Computed values

1. (110) intermetallic FeCo2 surface [C2/m], film thickness 6.8 Å: r²SCAN (remark: doubtful: this method may have relaxed the cell to another structure than the given one) work function 4.19 eV
2. InGa2B2Sb5 [R3m], (11-20) surface, 6.1 Å film: r²SCAN work function 4.20 eV
3. barium magnesium germanide BaMg2Ge2 [I4/mmm], (100) slab, film thickness 9.2 Å: HSE work function 3.02 eV
4. zirconium titanium nitride Zr2TiN [Immm], (100) slab, film thickness 9.9 Å: r²SCAN work function 2.80 eV